First-principles data

unmodified RuAl (110) surface, ordered monolayer of the thiol C11H24S (R-SH → RS* + ½ H2, R = undecyl) / rev-vdW-DF2 (remark: this kind of calculation missed its lab check; r2SCAN+rVV10's magnetism here may be an artefact) / grafting density σ with minimum energy per molecule (σ = 3.19, 3.99 or 5.32): 3.99 molecules/nm²